DFT results

Formula  System  Theory  Remark  Energy of the atom in the fourth layer between the dimer rows relative to the ninth layer [eV]
Ge(001)-(2×1)-Cl surface  neutral S atom on Ge's site, cell cross-section 1.28 nm² parallel to the surface  rev-vdW-DF2//r2SCAN+rVV10  r2SCAN+rVV10 missed its lab check; the dopant has lost some of that site's bonds  -0.19